DFT results

Zn2SeTe in Pmc21 / PBE / calculated density 5.324 g/cm3 / average nearest-neighbor distance 2.533 Å